First-principles data

## hydroxylated monoclinic HfO2(001), with 7.6 bridging OH per nm², reaction O-H* + GaMe3 → O-GaMe2* + CH4 (first ligand exchange), lateral cell size 1.06 nm²
r2SCAN+rVV10 results
remark: charges from the smooth valence density
net Bader charge of the reacting H at the TS: 0.43 e
net Bader charge of the reacting Ga at the TS: 1.43 e
net Bader charge of the reacting C at the TS: -0.42 e

## β-Si3N4(0001) with 6.0 NH2 and 6.0 NH per nm², reaction N-H* + SiMe3(NMe2) → N-SiMe3* + HNMe2 (first ligand exchange), 1.50 nm² cell
r2SCAN+rVV10 results
Bader charge on the reacting H atom in the transition state: 0.49 e
Bader charge on the reacting Si atom in the transition state: 2.95 e

## hydroxylated m-ZrO$_2$(-111) with 4.5 bridging OH/nm², reaction C6H11O* + H* → C6H12O at a full inhibitor layer of 3-hexyne (bound by hexyne + H* → C6H11*; 3.0 per nm²), slab cell with a surface area of 1.33 nm²
r2SCAN+rVV10 results
Bader charge on the reacting H atom in the transition state: 0.62 e
Bader charge on the reacting C atom in the transition state: -0.08 e

## a-Al$_2$O$_3$ with an OH site density of 7.2 sites/nm², reaction [C4H9O3P]H* + Ru(EtCp)2 → [C4H9O3P]Ru(EtCp)* + EtCpH (Ru(EtCp)2 = bis(ethylcyclopentadienyl)ruthenium) at a full inhibitor layer of butylphosphonic acid (bound by BuPO3H2 + OH* → PC4H10O3* + H2O; 5.4 per nm²), slab cell with a surface area of 1.11 nm²
r2SCAN+rVV10 results
remark: an unconfirmed saddle; one patch of a glass that a learned potential made; the reference layer relaxed to a lower form; the slab has a lower form
Bader charge on the reacting H atom in the transition state: 0.46 e
Bader charge on the reacting Ru atom in the transition state: 0.79 e
Bader charge on the reacting C atom in the transition state: -0.19 e

## amorphous SiO$_2$ surface bearing 4.1 OH groups per nm², reaction O-H* + O-SiPh(OMe)2* → (O)2SiPh(OMe)* + MeOH (later ligand exchange; following O-H* + SiPh(OMe)3 → O-SiPh(OMe)2* + MeOH; the grafted Si is bonded to one O of the surface), lateral cell area of 1.45 nm²
r2SCAN+rVV10 results
remark: one patch of a glass that a learned potential made
Bader charge on the reacting H atom in the transition state: 0.64 e
Bader charge on the reacting Si atom in the transition state: 3.20 e

## a-TiO$_2$ with an OH site density of 4.1 sites/nm², reaction O-H* + HfCl4 → O-HfCl3* + HCl at a full inhibitor layer of butanethiol (bound by BuSH + OH* → C4H9S* + H2O; 2.7 per nm²), slab cell with a surface area of 1.46 nm²
r2SCAN+rVV10 results
remark: an unconfirmed saddle; one patch of a glass that a learned potential made
Bader charge on the reacting H atom in the transition state: 0.41 e
Bader charge on the reacting Hf atom in the transition state: 2.46 e
Bader charge on the reacting Cl atom in the transition state: -0.42 e